We ran r2SCAN on an O atom (bonded to 1 In and 2 Ga; 3.69 Å from the defect) at an O vacancy holding two H (charge +2; as one H on metal and a hydroxyl; the missing O was bonded to 2 In and 1 Ga; nearest metals Ga at 1.9 Å, In at 2.3 Å, In at 2.4 Å, In at 3.4 Å and Ga at 3.5 Å) in amorphous In-Ga-O with In:Ga = 1:2 (remark: not checked against measurements; a learned potential made the glass; includes a lasting rearrangement of the glass; without the cell's charged background, about 0.2 eV higher per unit of positive charge; with the core hole its sign may differ) and found that its O 1s XPS binding energy shift (initial-state approximation) referenced to the mean of all O sites in the defect-free film is -0.08 eV and its initial-state O 1s core-level binding energy shift relative to the same atom in the defect-free structure is 0.12 eV.